At the SevenNet-l3i5 (machine-learned potential) level, the (010) surface of TiCuAl4 in Amm2 (7.9 Å film) shows an E_surf of 1.23 J/m2.

At the LDA level, substitutional Ga on the Ge site (GaGe) (3-fold site) in GeSiCSn in R3m, #160 (1 in 8) shows a ΔE_sub of 0.25 eV.

At the PBE level, the Ga2AlP2Sb (100) surface in I-4m2, #119 (8.1 Å film) shows a ⟨dNN⟩ of 2.415 Å, a separation of the film's two opposite outermost atomic planes of 6.713 Å and a minimum interatomic distance of 2.346 Å.

At the PBEsol level, the chalcopyrite MgSiN2 (110) surface (14.7 Å film) shows an E_surf of 2.20 J/m2.

At the LDA level, I substituting for S (next to 3 In) in InGa3Se2S2 in P3m1 (1 in 8) (remark: doubtful: it includes the strain energy of another functional's geometry) shows a ΔE_sub of 1.34 eV.

According to r2SCAN, Mo4CoPtNi2 in P4/mmm has a magnetization M of 0.22 μB/atom.

According to r2SCAN, a neutral N interstitial (N(i)) in HfZr4N5 in I4/m, #87 (30-atom cell) has a displacement d_max of the most displaced host atom of 0.287 Å.

According to PBEsol, NaAuPb in Fmmm, #69 has a volume of 24.0 A^3/atom.

At the AM05 level, substitutional Hf on the Nb site (HfNb) in NbP in I41md, #109 (1 in 18) (remark: doubtful: it includes the strain energy of another functional's geometry) shows a ΔE_sub of -0.14 eV.

At the WC level, the Al6As5P (10-10) surface in P31m, #157 (12.0 Å film) shows an electron affinity of 3.78 eV.

At the PBE level, Fe3CoPtNi in Amm2, #38 shows an electronic DOS in a window of about ±0.2 eV centered on the Fermi energy of 0.899 states/eV per atom, a spin polarization ratio near the Fermi energy of -58.96 % and a largest atomic spin magnetic moment of 2.810 μ_B.

According to PBEsol, RhCo in P-6m2, #187 has an E_f of 0.06 eV/atom.